Calculated properties

At the r²SCAN level, YCo3P2 (space group P6/mmm, hexagonal) shows a density of 6.92 g/cm³, a cohesive energy of 4.91 eV/atom and a states at Fermi level of 0.34 per eV per atom. According to r²SCAN, Mg7Fe3O10 (space group P-3m1, trigonal) has a magnetic moment of 0.26 μB/atom. According to GGA-PBE, CaNH (space group Cmcm, orthorhombic) has a density of 2.30 g/cm³, an energy above competing phases of 10 meV/atom and a cohesive energy of 3.91 eV/atom. At the r²SCAN+D4 level, Li4BiS2Cl3 (space group R-3m, rhombohedral) shows a density of 3.59 g/cm³ and an energy above competing phases of 24 meV/atom.